Relaxed structures from a DFT study of the ligand transfer F* + Zn(CH3)2 → CH3* + ZnF(CH3), which hands CH3 to a top Hf atom (originally bonded to 5 F and 3 O) on fluorinated monoclinic HfO2(-111), with 18.3 F per nm²

They can include metastable forms and reference structures, such as a clean host or a free molecule. Learned potentials proposed many of the starting structures, and made any amorphous part.

A slab (C2F48H6Hf36O48Zn), relaxed in r2SCAN+rVV10 with the first 48 atoms held:
141
Lattice="11.8704 0 0 -4.9449 11.0328 0 0 0 27.5" pbc="T T F"
F 9.338 1.95 6.002
F 3.736 5.632 6
F -1.868 9.308 6
F 6.496 1.331 6.55
F 0.893 5.012 6.549
F 7.156 8.689 6.55
F 2.478 2.904 6.79
F 8.741 6.584 6.793
F 3.136 10.257 6.793
F -0.059 2.375 6.91
F 6.208 6.051 6.912
F 0.603 9.726 6.913
F 7.902 3.656 7.112
F 2.297 7.333 7.113
F -3.308 11.009 7.113
F 10.588 0.273 7.436
F 4.982 3.952 7.436
F -0.624 7.63 7.437
O 4.238 0.622 7.831
Hf 9.644 2.478 7.787
O -1.368 4.301 7.831
Hf 4.039 6.155 7.787
O 4.898 7.978 7.832
Hf -1.566 9.832 7.786
Hf 6.326 0.195 8.047
Hf 0.721 3.875 8.045
Hf 6.986 7.552 8.046
Hf 3.796 2.488 8.232
Hf -1.809 6.166 8.234
Hf 4.457 9.844 8.233
F 8.348 0.873 8.5
F 2.743 4.551 8.499
F -2.862 8.229 8.502
Hf 0.484 0.349 8.714
Hf 6.749 4.027 8.713
Hf 1.143 7.705 8.713
F 1.806 2.053 8.871
O 5.873 2.157 8.941
F 8.072 5.729 8.873
O 0.267 5.835 8.941
F 2.467 9.407 8.875
O 6.533 9.512 8.942
O -0.677 2.062 9.205
O 5.588 5.74 9.205
O -0.017 9.419 9.206
O 8.494 3.226 9.455
O 2.889 6.904 9.455
O -2.716 10.583 9.456
O 3.807 2.922 10.186
O -1.787 6.574 10.167
O 4.466 10.256 10.175
O 6.59 0.213 10.476
O 0.994 3.856 10.508
O 7.274 7.571 10.465
O 0.224 0.246 10.815
O 6.479 3.927 10.825
O 0.867 7.607 10.814
Hf 5.475 1.99 11.109
Hf -0.074 5.634 11.097
Hf 6.163 9.33 11.095
O 4.882 7.778 11.244
O 4.206 0.425 11.301
Hf -0.3 2.292 11.306
O -1.394 4.09 11.341
Hf 5.974 5.996 11.288
Hf 0.365 9.667 11.298
O 9.571 1.687 11.488
Hf 8.532 3.489 11.515
O 4.04 5.365 11.527
Hf 2.93 7.143 11.523
O -1.583 9.04 11.542
Hf -2.677 10.827 11.503
Hf 8.345 0.104 11.699
Hf -2.855 7.461 11.688
Hf 2.75 3.81 11.765
O 1.85 1.832 11.997
O 8.022 5.563 11.977
O 2.381 9.215 11.991
O 1.674 5.584 12.296
O 7.187 1.871 12.365
O -3.989 9.247 12.365
O -1.165 6.52 12.616
O 4.463 2.919 12.715
O 5.141 10.255 12.652
O -0.3 2.218 13.281
O 5.968 6.222 13.364
O 0.391 9.966 13.374
O 8.533 3.671 13.604
O 3.43 7.562 13.564
O -2.382 10.953 13.648
O -3.215 7.26 13.826
O 3.016 10.961 13.86
O 2.274 3.567 13.952
F 0.848 7.372 13.988
Hf 1.352 1.707 14.071
Hf 7.695 5.436 14.106
Hf 2.122 9.073 14.106
F -0.063 4.896 14.283
F 5.454 1.313 14.486
Hf 7.675 1.982 14.488
F 6.321 3.702 14.549
F -4.76 10.91 14.456
Hf -1.166 6.755 14.574
F 6.11 8.685 14.582
Hf -3.493 9.173 14.609
Hf 5.011 10.63 14.621
Hf 4.282 3.242 14.706
O 9.593 1.523 14.823
O -1.458 8.704 14.894
O 3.909 5.17 14.956
Hf 1.785 5.441 14.999
Hf 4.8 6.973 15.042
Hf -0.744 10.617 15.041
F 3.144 1.667 15.37
F 9.349 5.542 15.45
F 3.785 9.259 15.492
F 6.59 5.946 15.728
F 1.003 9.545 15.74
F 2.61 7.117 15.827
F 0.402 2.043 15.901
F -2.663 10.495 16.021
F 0.175 6.44 16.094
F 7.173 1.083 16.247
F 8.459 3.179 16.204
F 7.947 8.285 16.232
F 10.601 0.069 16.516
F 1.87 4.322 16.508
Hf 10.304 2.34 16.642
F 5.013 2.97 16.558
F 4.633 0.251 16.874
F 4.965 7.45 16.87
F -0.906 4.055 17.066
Zn 5.872 1.544 17.8
H 9.065 0.872 18.649
C 9.787 1.692 18.644
H 10.696 1.319 19.134
H 9.394 2.515 19.249
C 6.242 1.853 19.653
H 6.776 2.796 19.773
H 6.848 1.052 20.074
H 5.305 1.912 20.208
